DFT results

amorphous In-Ga-Zn-O (In:Ga:Zn = 4:1:1), In atom (neighbours O at 2.04, 2.06, 2.20, 2.25, 2.43 and 2.45 Å; nearest metal Zn at 2.94 Å; 5.48 Å from the defect) at an O vacancy holding one H (charge 0; as H on metal; the missing O was bonded to 3 In and 1 Ga; nearest metals In at 1.8 Å, In at 1.9 Å, In at 2.5 Å, In at 3.3 Å and In at 3.4 Å); HSE06 on r2SCAN geometries (remark: not checked against measurements; a learned potential made the glass; it may ionize in a larger cell; this method's Ga and In couplings were 30 to 70% too small in two measured radicals; the isotropic part lacks core polarization; this form is never the stable one in HSE06); isotropic hyperfine constant A_iso of ¹¹⁵In 46.9 MHz; smallest-magnitude principal value of the ¹¹⁵In hyperfine tensor 45.1 MHz; ¹¹⁵In hyperfine interaction along the principal axis of second-strongest coupling 45.4 MHz; largest-magnitude eigenvalue of the In-115 hyperfine matrix 50.1 MHz
amorphous In-Ga-Zn oxide (In:Ga:Zn = 3:2:1), In atom (neighbours O at 2.13, 2.16, 2.16 and 2.26 Å; H at 2.32 Å; nearest metal In at 3.20 Å; 2.0 Å from the defect) at an O vacancy holding one H (charge 0; as H on metal; the missing O was bonded to 3 In; nearest metals In at 2.0 Å, In at 2.3 Å, In at 2.5 Å, In at 3.0 Å and In at 3.5 Å); LAK on r2SCAN geometries (remark: not checked against measurements; a learned potential made the glass; it may ionize in a larger cell; the isotropic part lacks core polarization; this form is never the stable one in HSE06); isotropic hyperfine constant A_iso of ¹¹⁵In 1541 MHz; smallest-magnitude principal value of the ¹¹⁵In hyperfine tensor 1500 MHz; ¹¹⁵In hyperfine interaction along the principal axis of second-strongest coupling 1506 MHz; largest-magnitude eigenvalue of the In-115 hyperfine matrix 1616 MHz
amorphous In-Ga-O with In:Ga = 3:1, In atom (neighbours O at 2.10, 2.12, 2.13 and 2.20 Å; nearest metal Ga at 3.13 Å; 2.39 Å from the defect) at an O vacancy (charge +1; the missing O was bonded to 2 In and 1 Ga; nearest metals Ga at 2.0 Å, In at 2.3 Å, In at 2.4 Å, Ga at 2.9 Å and In at 3.5 Å); DFT (r2SCAN) (remark: not checked against measurements; a learned potential made the glass; it may ionize in a larger cell; this method's Ga and In couplings were 30 to 70% too small in two measured radicals; the isotropic part lacks core polarization; this form is never the stable one in HSE06); isotropic hyperfine constant A_iso of ¹¹⁵In 481 MHz; smallest-magnitude principal value of the ¹¹⁵In hyperfine tensor 472 MHz; ¹¹⁵In hyperfine interaction along the principal axis of second-strongest coupling 474 MHz; largest-magnitude eigenvalue of the In-115 hyperfine matrix 498 MHz
amorphous In-Ga-Zn oxide (In:Ga:Zn = 10:1:1), In atom (neighbours O at 2.07, 2.08 and 2.09 Å; nearest metal In at 3.20 Å; 1.69 Å from the defect) with the most spin in its sphere at an O vacancy (charge +1; the missing O was bonded to 3 In; nearest metals In at 1.7 Å, In at 2.1 Å, In at 2.7 Å, In at 3.0 Å and In at 3.5 Å); LAK on r2SCAN geometries (remark: not checked against measurements; a learned potential made the glass; the structure isn't a minimum in HSE06; the isotropic part lacks core polarization; this form is never the stable one in HSE06); isotropic hyperfine constant A_iso of ¹¹⁵In 3050 MHz; smallest-magnitude principal value of the ¹¹⁵In hyperfine tensor 2947 MHz; ¹¹⁵In hyperfine interaction along the principal axis of second-strongest coupling 2951 MHz; largest-magnitude eigenvalue of the In-115 hyperfine matrix 3253 MHz
amorphous InGaZnO₄, In atom (neighbours O at 2.08, 2.10, 2.13, 2.23 and 2.27 Å; nearest metal Ga at 3.04 Å; 2.17 Å from the defect) at an O vacancy (charge +1; the missing O was bonded to 3 In and 1 Zn; nearest metals Zn at 1.8 Å, In at 2.2 Å, In at 2.4 Å, In at 2.5 Å and Zn at 3.0 Å); DFT (r2SCAN) (remark: not checked against measurements; a learned potential made the glass; this method's Ga and In couplings were 30 to 70% too small in two measured radicals; the isotropic part lacks core polarization; this form is never the stable one in HSE06); isotropic hyperfine constant A_iso of ¹¹⁵In 647 MHz; smallest-magnitude principal value of the ¹¹⁵In hyperfine tensor 603 MHz; ¹¹⁵In hyperfine interaction along the principal axis of second-strongest coupling 610 MHz; largest-magnitude eigenvalue of the In-115 hyperfine matrix 729 MHz
amorphous In-Ga-Zn oxide (In:Ga:Zn = 1:1:2), In atom (neighbours O at 2.05, 2.12, 2.16, 2.24, 2.25 and 2.33 Å; nearest metal Zn at 3.01 Å; 4.72 Å from the defect) at an O vacancy holding two H (charge +1; as H2; the missing O was bonded to 2 In and 2 Zn; nearest metals In at 2.1 Å, Zn at 2.3 Å, In at 2.6 Å, Zn at 3.0 Å and Ga at 3.4 Å); HSE06 on r2SCAN geometries (remark: not checked against measurements; a learned potential made the glass; it may ionize in a larger cell; this method's Ga and In couplings were 30 to 70% too small in two measured radicals; the isotropic part lacks core polarization; this form is never the stable one in HSE06); isotropic hyperfine constant A_iso of ¹¹⁵In 163 MHz; smallest-magnitude principal value of the ¹¹⁵In hyperfine tensor 160 MHz; ¹¹⁵In hyperfine interaction along the principal axis of second-strongest coupling 161 MHz; largest-magnitude eigenvalue of the In-115 hyperfine matrix 169 MHz
amorphous In-Ga-Zn-O (In:Ga:Zn = 2:1:1), metal with the most spin at an O vacancy (charge +1); DFT (r2SCAN) (remark: not checked against measurements; a learned potential made the glass; this method's Ga and In couplings were 30 to 70% too small in two measured radicals; the isotropic part lacks core polarization; such forms are almost never the stable ones; most sites may ionize in a larger cell); isotropic ¹¹⁵In hyperfine coupling (mean over 17 sites where that is In) 2411 MHz; ¹¹⁵In isotropic hyperfine constant A_iso (lowest of the 17 sites at which that atom is In) 1290 MHz; isotropic part of the ¹¹⁵In hyperfine tensor (highest across 17 sites where the atom concerned is In) 4032 MHz; scatter (1σ) of the isotropic ¹¹⁵In hyperfine coupling (over 17 sites where that is In) 946 MHz; isotropic ¹¹⁵In hyperfine coupling (mean over the 10 sites where it's bonded to 4 O) 2750 MHz; isotropic ¹¹⁵In hyperfine coupling (mean over the 7 sites where it's bonded to 5 O) 1927 MHz
amorphous In-Ga-Zn-O (In:Ga:Zn = 1:3:2), In atom (neighbours O at 2.07, 2.15, 2.21, 2.23 and 2.24 Å; nearest metal Zn at 3.16 Å; 5.44 Å from the defect) at an O vacancy (charge +1; the missing O was bonded to 1 In, 1 Ga and 1 Zn; nearest metals In at 2.3 Å, Zn at 2.3 Å, Ga at 2.6 Å, Zn at 3.2 Å and Ga at 3.6 Å); LAK on r2SCAN geometries (remark: not checked against measurements; a learned potential made the glass; it may ionize in a larger cell; the isotropic part lacks core polarization; this form is never the stable one in HSE06); isotropic hyperfine constant A_iso of ¹¹⁵In 75.0 MHz; smallest-magnitude principal value of the ¹¹⁵In hyperfine tensor 74.0 MHz; ¹¹⁵In hyperfine interaction along the principal axis of second-strongest coupling 75.0 MHz; largest-magnitude eigenvalue of the In-115 hyperfine matrix 75.0 MHz